3C-SiC (F-43m) with In on 3.7% of the C sites (1.8×10²¹ cm⁻³), periodic array of neutral dopants, at the undoped r2SCAN lattice, no spin-orbit coupling | HSE06 on r2SCAN geometries (remark: not checked against measurements; dopant states pin the Fermi level, so the carrier count is an estimate) | theoretical ⟨E_IB⟩ − E_V of the lowest majority-spin gap impurity band: 0.85 eV | theoretical bottom of the lowest-lying majority-spin impurity band within the bandgap, relative to the VBM: 0.61 eV | theoretical majority-spin lowest impurity band in the gap, top above the valence band maximum: 2.20 eV | lowest in-gap impurity-band filling (majority spin): 100 %
Zn_Sn + V_S complex in suspended monolayer 1T-SnS2 | rev-vdW-DF2 (remark: not checked against measurements) | formation energy when neutral (from hcp Zn, α-Sn and α-S): 1.23 eV
cubic GaP, Pt(i) | HSE06 (remark: a lower state may be missing; this method missed its lab check on levels) | zero-phonon line (ZPL) for electron capture at q = +1: 1.88 eV | Franck–Condon shift for electron capture at charge +1: 0.26 eV | average vibrational quantum for electron capture by a centre of charge +1: 26 meV | lower bound to the Huang-Rhys S factor for electron capture at a centre in charge state +1: 9.9 | configuration-coordinate crossing-point barrier for electron capture by the +1 charge state: 2.57 eV | photoluminescence peak energy for radiative recombination of a conduction-band electron with the defect in charge state +1: 1.63 eV
adsorbate-free TiN(100), band of the Ti-N stretch of N bonded to Mo and five Ti (one mode per cell) at the reacting site after the step MoO2Cl2 → MoO2Cl* + Cl*, 1.2 nm² cell | PBEsol (remark: the product may have lower forms) | mean bond distance of the stretching bonds: 2.183 Å